According to ωB97X-D3(BJ), the product-complex minimum on the gas-phase potential energy surface for the protolysis HfH₂I₂ + H₂ → HfH₃I + HI (singlet) has a H-I bond distance (bond that forms during the reaction) of 1.62 Å and a Mayer bond index of the H-I bond that the reaction creates of 0.95.